tetragonal Hf₂O₆PbSr in No. 123, on the lattice of SrCaHf2O6 by HSE06@PBE → calculated Eg 4.85 eV
SnPtSe2S2, sheet by HSE06@PBE → calculated Eg 1.47 eV
trigonal HfS₂ in No. 164, on the lattice of HfSe2 by hybrid DFT (HSE06) → calculated Eg 2.13 eV; vs observed: unstrained HfS2 (P-3m1): band gap 1.96 eV
monoclinic O₆Si₂Sn in No. 5 by DFT-PBE → calculated Eg 3.24 eV